DFT results

ZrCl4 in C2/m by r²SCAN+D4 => magnetic moment 0.0 μ_B/atom
NaSbIF3 in P-1 by DD-r²SCANH with spin-orbit coupling => minimum direct energy gap less the fundamental gap with the dielectric-dependent hybrid DD-r²SCANH 0.06 eV
RbCuF6 in R-3 by DFT (r2SCAN) => crystallographic density Dx 3.73 g/cm³, E_hull (compound itself excluded from the hull) 36 meV/atom, cohesive energy Ec 2.87 eV/atom
NaLuSe2 in R-3m by r²SCAN+rVV10 => magnetic moment 0.0 μ_B/atom
Zn4SbPI2 in I-4, gap: G0W0, wavelength: 1550, thickness: 500 by r²SCAN+rVV10 with independent particles and G0W0's gap, where absorption reaches 1 per μm => optical absorption edge taken at α = 1 μm⁻¹ 2.66 eV
TcRuAl2 in Fm-3m, wavelength: 633, thickness: 10 by DFT (PBEsol) => polarization-dependent reflectance difference (633 nm) 0 points, volume-normalized absorption cross-section of a small spherical particle in water, averaged over λ = 400–700 nm 28.3 μm² per μm³, volume-normalized absorption cross-section of a small spherical particle in water, averaged over λ = 700–1350 nm 1.3 μm² per μm³, imaginary part of the interband dielectric function averaged over 800–2500 nm 8.8
CuTeSeCl in P21/c by r²SCAN+rVV10 => magnetic moment 0.0 μ_B/atom
Co2AlSi3 in P-4m2 by DFT (r2SCAN) => magnetic moment 0.0 μ_B/atom